DFT results

Task: estimate the r²SCAN+U result for Tl2Ni(SO4)2·6H2O in P21/c.
Answer: thallium electric field gradient (V_zz) -3.85 ×10²¹ V/m², asymmetry parameter of the electric field gradient at Tl 0.52, nickel electric field gradient (V_zz) -2.49 ×10²¹ V/m², asymmetry parameter of the electric field gradient at Ni 0.56, size of the Ni NMR quadrupolar coupling C_Q 9.76 MHz and position of the highest-frequency peak in the nickel NQR spectrum 5.13 MHz

Q: What does r2SCAN give for ThRu4Sb12 in Im-3?
A: The thorium electric field gradient (V_zz) is 0.00 ×10²¹ V/m², the ruthenium electric field gradient (V_zz) is 4.92 ×10²¹ V/m², the asymmetry parameter of the electric field gradient at Ru is 0.00, the size of the Ru NMR quadrupolar coupling C_Q is 54.7 MHz, the position of the highest-frequency peak in the ruthenium NQR spectrum is 16.4 MHz and the antimony electric field gradient (V_zz) is -19.9 ×10²¹ V/m².